First-principles data

A defect pair of Te-site Cl and a H interstitial in zinc-blende ZnTe (in its lowest form at each charge) was studied in DFT-r2SCAN (remark: not checked against measurements), where its lowest principal value of the elastic dipole (positive if it expands the crystal) (charge 0) equals -5.5 eV, its middle principal value of the elastic dipole (positive if it expands the crystal) (charge 0) equals -0.5 eV and its highest principal value of the elastic dipole (positive if it expands the crystal) (charge 0) equals 3.0 eV.
a short-circuited TiN(111)/Al$_{0.67}$Sc$_{0.33}$N(0001)/TiN(111) capacitor with a wurtzite film and Ti-terminated electrodes (8 cation planes thick, ordered alloy with zigzag chains of the rarer cation, rock-salt TiN strained to fit the film, abrupt single-domain model, with Hf in place of all the outermost cations at its top interface, polarized toward the top interface) was studied in LDA on r2SCAN+rVV10 geometries (remark: not checked against measurements; the electrode is strained by up to 5.6%), where its shift of the top interface's electron barrier from the stoichiometric interface's equals -0.80 eV.
Rh diffusing by the vacancy mechanism in TaSi$_{2}$ in P6$_{2}$22, hexagonal (on Si's site, paired with a vacancy of Si, rich limits set by the pure elements or spontaneous vacancies, ignoring other compounds) was studied in RPBE on r2SCAN geometries (remark: the same calculation in r2SCAN missed its lab check; diffusion in real samples may be far faster), where its activation energy of diffusion with equilibrium vacancies (Ta-rich) equals 1.78 eV and its activation energy of diffusion with equilibrium vacancies (Si-rich) equals 2.45 eV.
Within rev-vdW-DF2, the reaction CH$_{3}$OH* → CH$_{3}$O* + H* on Ir(211) precovered with 1.6 hfac per nm² (1.82 nm² cell, hfac: hexafluoroacetylacetonate) (remark: this method missed its lab check on clean surfaces' barriers; any barrier to entering the layer is left out) is found to have an energy of the transition state relative to the gas-phase reactant of -0.68 eV.
Within r2SCAN+rVV10 on r2SCAN geometries, the recoil ejection of H2O from the surface of amorphous HfO2 with 6.7 OH per nm², then modified (added HCl: 0.8 per nm²) (kick along the outward normal to the group H2O as a whole, which has 1 O-Hf bond to the surface and whose O lies 0.73 Å below the highest atom, 1.19 nm² cell at 0 K) (remark: not checked against measurements; a learned potential made the glass) is found to have a frozen-atom removal energy (to take neutral H2O far away with every atom frozen) of 2.36 eV.
A defect pair of C-site Cl and Si-site Ga in 4H-SiC in P6$_{3}$mc, hexagonal (4H polytype, charge +1, spin 1/2, on the hexagonal site of C and the hexagonal site of Si, about Cs symmetry, nucleus: Cl with 3 Si at 2.22 to 2.47 Å and 1 Ga at 2.36 Å, part of the defect, 2.47 Å from the atom with the most spin) was studied in PBEsol on HSE06 geometries, where its net spin on the atom (in its Voronoi cell) equals 0.022 electrons.
Within ωB97M-V//r2SCAN+rVV10, the reaction N-AlMe(OiPr)* + N2H4 → N-Al(OiPr)(NHNH2)* + CH4 (co-reactant's ligand exchange; following N-H* + AlMe2(OiPr) → N-AlMe(OiPr)* + CH4; the grafted Al is bonded to one N and one NH2 of the surface) on AlN(10-10), with one NH2 on each top Al and one H on each top N (0.93 nm² cell) (remark: not checked against measurements) is found to have an adsorption energy before reaction (negative if bound) of -0.56 eV, a reaction energy (from the separated reactants to the separated products) of -0.42 eV, a reaction energy (from the separated reactants to the separated products, at the best site found) of -1.09 eV, a reaction energy (from the separated reactants to the adsorbed products, before desorption) of -0.68 eV and a desorption energy of the gaseous product of 0.26 eV.
Cl on O's site next to F on O's site in alpha-Al2O3 in R-3c (charge -1, spin 1/2, about C1 symmetry, nucleus: O with 3 Al at 1.76 to 1.85 Å, 2.6 Å from the atom with the most spin) was studied in DFT-HSE06 (remark: this charge is never the stable one), where its net p spin on the atom (in its PAW sphere) equals 0.030 electrons.
An O atom (bonded to 2 In and 1 Ga; 2.94 Å from the defect) at an O vacancy holding one H (charge +1; as H on metal; the missing O was bonded to 3 In and 1 Ga; nearest metals In at 2.1 Å, In at 2.1 Å, Ga at 2.4 Å, In at 2.6 Å and In at 3.6 Å) in amorphous In-Ga-O with In:Ga = 3:1 was studied in DFT-r2SCAN (remark: such values missed their lab check; a learned potential made the glass), where its quadrupole coupling C_Q of ¹⁷O equals 4.54 MHz and its field-gradient asymmetry η equals 0.37.
Within PBEsol on HSE06 geometries, a defect pair of Si-site Ga and a Li interstitial in α-quartz SiO$_{2}$ (charge -1, spin 1/2, about C1 symmetry, nucleus: O with 1 Si at 1.58 Å, 1 Li at 1.82 Å and 1 Ga at 2.01 Å, 2.01 Å from the atom with the most spin) (remark: this charge is never the stable one) is found to have an isotropic ¹⁷O hyperfine coupling a of -37.7 MHz, an axial ¹⁷O hyperfine coupling b (A∥ = a + 2b) of -1.42 MHz, a quadrupole coupling eQVzz/h of ¹⁷O of -4.11 MHz and a net spin on the atom (in its Voronoi cell) of 0.014 electrons.
Within DFT-r2SCAN, a V_N–OH complex near the Si$_{3}$N$_{4}$/Si(001) interface (0.1 Å into the Si from interface 1) (remark: one site in one model; a metastable level in HSE06; the passivant doesn't stay bonded at the defect; the same calculation in HSE06 missed its lab check) is found to have a transition level above valence band of Si (+2/+1) of 0.04 eV.
Within DD-r2SCAN, a vacancy on the P sublattice in 3C-GaP (net spin 1 μB at charge 0 and 0 μB at charge -1) (remark: one charge is never the lowest (negative U)) is found to have a mass-weighted displacement ΔQ between the charge states (0/-1) of 8.81 amu^½ Å and a largest displacement of an atom between the charge states (0/-1) of 0.79 Å.
GaSb in F$\bar{4}$3m, cubic (in shear on (111) along [1-10], other stresses relaxed) was studied in RPBE, where its true shear stress (at 21% shear strain) equals 3.71 GPa, its true shear stress (at 24.5% shear strain) equals 3.93 GPa, its true shear stress (at 28% shear strain) equals 3.94 GPa and its true shear stress (at 31.5% shear strain) equals 3.82 GPa.
A defect pair of Ga-site Zr and the O self-interstitial in β-Ga$_{2}$O$_{3}$ in C2/m, monoclinic (charge -1, on the Ga site with 6 O at 1.94 to 2.07 Å, atom: Ga with 5 O at 1.89 to 1.91 Å, 1.9 Å from the defect) was studied in DFT-r2SCAN, where its Bader charge of Ga (ground state) equals 1.95 e and its change in the Bader charge of Ga (from the perfect crystal) equals 0.04 e.
one Au atom dissolved in the fluorosilicate dielectric (SiOF) with 7% F (Fermi level at mid-gap) was studied in DD-PBE0 on r2SCAN geometries (remark: not checked against measurements; the glass is a bond-switching model), where its most stable charge state equals 1 e.
Within rev-vdW-DF2, the reaction Al(N(CH3)2)2* → Al(N(CH3)2)* + N(CH3)2* on Al/Cu-terminated η2-CuAl(001) (axes b < c < a) (remark: this method missed its lab check; the barrier may be too low, as DFT didn't follow the whole path) is found to have an activation barrier from the adsorbed reactant of 1.24 eV.